Computed values

## a free-standing (100) film of 8 cation layers cut from tetragonal (P42/nmc) Hf0.5Zr0.5O2, indexed on a 3.6 × 3.6 × 5.2 Å cell, Hf and Zr in alternate planes, with 1 HCl taken up on each face per 37 Å² cell
r2SCAN+rVV10 results
remark: the same calculation in HSE06 missed its lab check; sensitive to the arrangement of H; the k-mesh can miss a band edge
IE from the bulk valence band edge (two-face mean): 8.16 eV

## Pca2_1 HfO₂ (111) slab in vacuum (3 cation layers), c as the polar axis, 4 O removed from each side per 45 Å² cell, 2 F added for every O removed
r2SCAN+rVV10 results
remark: the same calculation in HSE06 missed its lab check; it may have no barrier to the lower form; only metastable; the k-mesh can miss a band edge
ionisation energy from the bulk band edge (polarisation's positive face): 9.37 eV
ionisation energy from the bulk band edge (polarisation's negative face): 10.01 eV

## t-HfO₂ (101) slab in vacuum (P42/nmc, 6 cation layers), indexed on a 3.6 × 3.6 × 5.2 Å cell, with 2 H2O taken up on each face, doped with 2 La for Hf and 1 O vacancy per 45 Å² cell, dopants in the second cation layer at the face with the lower vacuum level before doping
r2SCAN+rVV10 results
remark: not checked against measurements; sensitive to the arrangement of H; the k-mesh can miss a band edge
ionization potential, face with the higher vacuum level before doping: 6.91 eV
surface ionization energy, face with the lower undoped-film vacuum level: 6.63 eV
EA of the face with the higher vacuum level before doping: 2.76 eV
EA at the face with the lower vacuum level prior to doping: 2.48 eV
calculated energy gap (counting any surface states): 4.15 eV

## unsupported 6-cation-layer ZrO₂ (010) slab cleaved from the antipolar Pbca phase, indexed with a = 10.1 Å, b = 5.3 Å, c = 5.1 Å, coverage of 2 HF per 51 Å² on each surface
one-shot HSE06 on r2SCAN+rVV10 orbitals and geometries results
remark: this method missed its lab check; sensitive to the arrangement of H; the k-mesh can miss a band edge
IE from the bulk valence band edge (two-face mean): 8.55 eV